MoPt2-type VPt2 in Immm, +2% biaxial strain in the (001) plane
functional: HSE06
lowest zone-centre optic mode frequency (negative when imaginary): 103.9 cm⁻¹